Calculated properties

Task: estimate the optB88-vdW result for spinel Al₂CdS₄ [#227].
Answer: directionally averaged hole effective mass (harmonic mean) 0.707 m₀

Task: estimate the LDA result for Sn₃SiO₈ [#65] (pressurized to 5 GPa).
Answer: directionally averaged hole effective mass (harmonic mean) 1.522 m₀